Computed values

formula	space group	system	functional	remark	result
alpha-quartz SiO2	P3221	As on Si's site next to interstitial O, charge +1, C1 symmetry, local vibrational mode: the only one, in a phonon gap	PBEsol at r2SCAN's lattice	its lab check passed, but had no case like this	harmonic frequency 945 cm⁻¹
gaseous AlOCl⁺	-	doublet, cation of: chlorooxoaluminium	ωB97X-D3(BJ)	-	harmonic frequency 1 of 4 (lowest to highest) 153 cm⁻¹; harmonic frequency 2 of 4 (lowest to highest) 160 cm⁻¹; harmonic frequency 3 of 4 (lowest to highest) 543 cm⁻¹; harmonic frequency 4 of 4 (lowest to highest) 962 cm⁻¹
clean Si(001)-(2×1) surface	-	band of the symmetric C-H stretch of CH3 bonded to Si (one mode per cell) at the reacting site after the step SiH3CH3(g) → SiH2CH3* + H* (at neighbouring atoms of two dimers in one row (bare Si and bare Ge)), 2.4 nm² cell	GGA-PBEsol	the product may have lower forms	harmonic vibrational frequency 2939 cm⁻¹
α-Al2O3	R-3c	C on Al's site next to a vacancy of Al, charge -3, C3 symmetry, local vibrational mode: the 2nd highest of 2	HSE06 at r2SCAN's lattice	its lab check passed, but had no case like this	harmonic frequency 988 cm⁻¹